Calculated properties

1. monoclinic As₂Te₃, erbium substituting for arsenic (ErAs), 4i lattice site, nearest-neighbour shell of 6 Te atoms, mean separation 2.87 Å: DD-RSH-CAM (remark: this charge state isn't settled) distance from the Er atom to its nearest neighbour, Te (charge 0) 3.00 Å, displacement of the Er atom from the lattice site (charge 0) 0.15 Å